Simulation summary

formula	symmetry	case	functional	remark	highest phonon wavenumber at q = 0 (without LO–TO splitting) [1/cm]
L10 NiFe	P4/mmm	+2.4% shear strain between [001] and [100]	MACE-MPA-0 (machine-learned potential)	without LO-TO splitting	253